DFT results

| compound | case | functional | remark | ⁶⁹Ga isotropic hyperfine coupling constant [MHz] | ⁶⁹Ga principal HFCC (smallest in magnitude) [MHz] | principal value of A(⁶⁹Ga) with the second-largest magnitude [MHz] | principal ⁶⁹Ga hyperfine coupling constant of largest magnitude [MHz] |
|---|---|---|---|---|---|---|---|
| amorphous gallium-zinc oxide (5:1 Ga:Zn) | Ga atom (neighbours O at 1.81, 1.84 and 1.86 Å; nearest metal Ga at 2.84 Å; 1.74 Å from the defect) with the most spin in its sphere at an O vacancy with one H 2.3 Å away (charge 0; as H on metal; the missing O was bonded to 3 Ga; the metals nearest to the vacant site are Ga at 1.6 Å, Ga at 1.7 Å, Ga at 1.9 Å, Zn at 3.2 Å and Ga at 3.3 Å) | HSE06 on r2SCAN geometries | not checked against measurements; a learned potential made the glass; this method's Ga and In couplings were 30 to 70% too small in two measured radicals; the isotropic part lacks core polarization; this form is never the stable one in HSE06 | 1664 | 1599 | 1600 | 1792 |